Calculated properties

rhombohedral perovskite lanthanum aluminium oxide, Ca-for-Al substitution by DD-RSH-CAM (remark: r2SCAN misplaces the host's 4f levels; a charge may not be stable; the carriers may be the host's own; the host's gap may be too wide; this method missed its lab check) => (0/+) defect level above the top of the valence band 1.23 eV, (0/+) defect level below the bottom of the conduction band 5.18 eV
Si-Si bond rupture of SiHF-Si under attack by F⁻ (with NH<sub>4</sub>⁺) in aqueous solution, on an edge of a ten-atom cage of silicon with H caps, as on a (100) face (cluster model), 3 additional explicit water molecules, 1 M preassociated etchant, alternative associative pathway, not the lowest path found by r²SCAN-D4/SMD//B3LYP-D4 (remark: this method missed its lab check; rough, as a constrained structure stands in for a saddle) => overall free-energy barrier ΔG‡ (25 °C, largest climb from the reactants or any earlier minimum) 56.8 kJ mol⁻¹
amorphous In-Ga-Zn oxide (In:Ga:Zn = 3:1:2), Ga atom (bonded to 5 O; to 4 O without the defect; 2.29 Å from the defect) at interstitial H (charge +1; as a hydroxyl; nearest metals Ga at 2.3 Å, In at 2.7 Å, In at 2.7 Å, In at 2.9 Å and In at 2.9 Å) by HSE06 on r²SCAN geometries (remark: such values missed their lab check; a learned potential made the glass; includes a lasting rearrangement of the glass) => ⁷¹Ga QCC (C_Q) -9.3 MHz
gaseous SiMe3(NHSiMe3), name: hexamethyldisilazane (HMDS) by G0W0@ωB97X-D3(BJ)//ωB97X-D3(BJ) (remark: not checked against measurements) => ionization energy of occupied level 12, counted from the highest, degenerate levels grouped 21.9 eV, ionization energy of occupied level 13, counted from the highest, degenerate levels grouped 22.7 eV, ionization energy of occupied level 14, counted from the highest, degenerate levels grouped 22.8 eV, ionization energy of occupied level 15, counted from the highest, degenerate levels grouped 25.8 eV
splitting of CCHCH<sub>2</sub>CCCHCHC* into CCH<sub>2</sub>CHC* and CCHCHC* on the (211) face of rhodium with preadsorbed oxygen at 5.6 × 10¹⁴ cm⁻², periodic surface cell of 1.07 square nanometres by optB88-vdW//rev-vdW-DF2 (remark: not checked against measurements; the surface itself rearranges; the layer rearranges into a higher form than its reference, and a lower one may exist; the search may have missed a lower arrangement of the layer) => energy of reaction with all species adsorbed separately 0.04 eV
gaseous Co(SiCl3), name: (trichlorosilyl)cobalt by binary-encounter-Bethe (BEB) theory on G0W0 levels//ωB97X-D3(BJ) (remark: not checked against measurements) => k<sub>iz</sub> (Maxwellian, T<sub>e</sub> = 2 eV) 6e-16 m³/s, k<sub>iz</sub> (Maxwellian, T<sub>e</sub> = 3 eV) 4.7e-15 m³/s, k<sub>iz</sub> (Maxwellian, T<sub>e</sub> = 5 eV) 2.9e-14 m³/s, k<sub>iz</sub> (Maxwellian, T<sub>e</sub> = 10 eV) 1.4e-13 m³/s
amorphous InGaO_x (In/Ga = 2/1), O atom (bonded to 3 In and 1 Ga; 3.78 Å from the defect) at an O vacancy (charge +2; the missing O was bonded to 2 In and 1 Ga; nearest metals Ga at 2.0 Å, In at 2.3 Å, In at 2.5 Å, Ga at 2.7 Å and In at 3.0 Å) by r2SCAN (remark: not checked against measurements; a learned potential made the glass; without the cell's charged background, about 0.2 eV higher per unit of positive charge; with the core hole its sign may differ) => initial-state O 1s binding energy relative to the average for oxygen in the defect-free film -0.40 eV, change in the atom's initial-state O 1s binding energy on introducing the defect -0.01 eV
gaseous SnH2(PMe3), name: dihydrido(trimethylphosphine)tin by binary-encounter-Bethe (BEB) theory on G0W0 levels//ωB97X-D3(BJ) (remark: this method missed its lab check) => maximum of the total ionization cross section σ<sub>ion</sub>(E) for electron collisions 19.5 Å²